| crystal | case | functional | remark | transition level above valence band of In0.5Ga0.5As (+2/+1) [eV] |
|---|---|---|---|---|
| near-interfacial O vacancy in the Al2O3/In0.5Ga0.5As(001) heterostructure (As-terminated substrate) | 1.3 Å into the amorphous Al2O3 from interface 2, the lower As-terminated (001) face of In0.5Ga0.5As against Al2O3, at a site bonded to 3 Al | TASK | one site in one model; one charge is only metastable; includes a wider rearrangement of the stack; not converged with the cell's size; a lower structure may be missing; the same calculation in HSE06 missed its lab check | 0.95 |